r²SCAN on r²SCAN+rVV10 geometries run on pristine ruthenium (0001) substrate, surface Ru atom (bonded to 9 Ru, and to O and C of the adsorbate; level with the adsorbate-free surface's top heavy atom; one of 2 alike) beside intact adsorbed CO2, coverage 0.99 per nm² finished: atoms-in-molecules (AIM) charge on Ru in the ground state = 0.20 e, final-state Bader charge of Ru, including the core-hole charge = -0.10 e